Simulation summary

With DFT-r2SCAN, we obtain for Cl substituting for Cu at the coincidence interface of Al-terminated θ-CuAl2(001) with TiN(001) (one solute atom per 0.72 nm², matched at 1:4 surface cells, rotated by 0°, TiN strained by 0.3% and 0.3%) (remark: not checked against measurements; an idealized interface, with no sites tried inside the TiN) a free-surface segregation energy from its most stable form, off the lattice sites beside an empty Cu site, in bulk CuAl2 (negative if bound) (solute on the TiN fracture surface) of -3.54 eV.